Computed values

crystal & case & theory & remark & HOMO offset relative to the polar orthorhombic Pca2_1 phase, with levels aligned at the anions [eV] & ΔE$_{CBM}$ vs polar Pca21 phase (anion alignment) [eV] \\
\hline
Y-doped monoclinic ZrO$_2$ (P21/c) with Y on 6.25% of cation sites and charge-compensating vacancies on 1.56% of O sites & fully relaxed Zr$_{30}$Y$_2$O$_{63}$ supercell, one special quasi-random structure & HSE06 on r2SCAN+rVV10 geometries & not checked against measurements & 0.02 & 0.30 \\